formula; case; theory; remark; average magnitude of C_Q = e²qQ/h for ¹¹⁵In over 5 sites where the species is In [MHz]; minimum magnitude of the ¹¹⁵In quadrupolar coupling constant C_Q over 5 In sites [MHz]; ¹¹⁵In C_Q magnitude (max. of 5 In sites) [MHz]; standard deviation (1σ) of the magnitude of the ¹¹⁵In quadrupolar coupling constant C_Q over 5 In sites [MHz]
amorphous oxide with a metal composition of In:Ga:Zn = 5:1:3; nearest metal to an H on metal at an O vacancy holding two H (charge +2); LAK on r2SCAN geometries; "such values missed their lab check, which had only other elements; a learned potential made the glass; some sites include a lasting rearrangement of the glass"; 234; 159; 286; 57